When a sheet of WSSe [R3m] (1 layer) is calculated with PBE+D3(BJ), the cleavage energy E_cl is 0.59 J m⁻². We ran PBE+D3(BJ) on a two-dimensional structure of GeSe2 [P-3m1] (thickness of 2 layers) and found that its density of electronic states g(E) within roughly 0.2 eV on either side of the Fermi level is 0.255 states/eV per atom. When a two-dimensional structure of rhombohedral Bi2Se3 (1 layer thick) is calculated with MACE-MPA-0+D3(BJ) (machine-learned potential), the E_f is -0.38 eV per atom. We ran PBE0@PBE on the (0001) surface of Y2O3 [R-3c] (10.0 Å film) and found that its conduction band minimum below the vacuum level is 0.68 eV. Measurements on Y2O3 (Ia-3) find an electron affinity of 1.84 eV. We ran DFT (PBEsol) on α-FeO4S and found that its largest on-site spin moment is 3.515 μ_B. Measurements on it find an ordered moment of 4.1 μB (orthorhombic, for Fe, 4.2 K). We ran PBE+D3(BJ) on a two-dimensional structure of CdI2-type HfS2 (1 layer thick) and found that its ionization potential is 6.33 eV. We ran DFT (LDA) on a (11-20) slab of CGe2Pb [P-6m2] (thickness t = 3.9 Å) and found that its vacuum work function is 4.47 eV. We ran DFT (LDA) on Co5Ge4La4Mn3 [R3m] and found that its E_f is -0.32 eV per atom. We ran PW91 on a (11-20) slab of Al2NP [R3m] (thickness t = 3.4 Å) and found that its surface formation energy is 0.51 J m⁻². When the (001) surface of α-ZnP2 [P43212] (9.2 Å film) is calculated with DFT (PBE), the ionization potential is 5.00 eV. When a (100) slab of Al6HfZr [I4mm] (thickness t = 4.0 Å) is calculated with DFT (PBEsol), the density of electronic states g(E) within roughly 0.2 eV on either side of the Fermi level is 0.650 states/eV per atom. When Cl_{Se} (site 2 of 4) in Pt5S2Se8 [P-3m1] (site fraction 1/32) is calculated with rev-vdW-DF2 (remark: doubtful: it includes the strain energy of another functional's geometry), the substitution energy E_sub is 0.16 eV. We ran DFT (PBEsol) on a (010) slab of Ge3S2Sn2Te3 [Cm] (thickness t = 6.2 Å) and found that its conduction band minimum below the vacuum level is 4.21 eV. When O6SiSnZn2 [R3] is calculated with DFT (PBEsol), the compression modulus is 216 GPa. When a (10-10) slab of anti-NiAs-type NNb (thickness t = 10.2 Å) is calculated with DFT (PBEsol), the density of electronic states g(E) within roughly 0.2 eV on either side of the Fermi level is 0.495 states/eV per atom. We ran DFT (PBEsol) on the (100) surface of ZrTiO4 [I-4m2] (7.8 Å film) (remark: doubtful: it includes the strain energy of another functional's geometry) and found that its surface formation energy is 0.69 J m⁻².